{"formula": "third transition state in the aqueous cleavage of the Ge-N bond of GeF3-NHGe(OH)3 (a cluster model of the oxidised surface of a nitride of Ge) by HF", "case": "3 further explicit waters, etchant at 1 mol/L, associative path; at this point: 2 H transfers", "xc": "ωB97M-V/SMD//B3LYP-D4", "Wiberg bond order between the central Ge and the leaving N": 0.61, "IAO partial charge of the central Ge [e]": 1.88, "partial charge on the leaving nitrogen from intrinsic atomic orbital analysis [e]": -0.91}